- ordered Cd₀.₂₅Zn₀.₇₅Se (space group R3m), +2.4% biaxial strain in the (11-20) plane, other dimensions held: DFT-PBEsol lowest zone-centre optic mode frequency (negative when imaginary) 35.77 cm^-1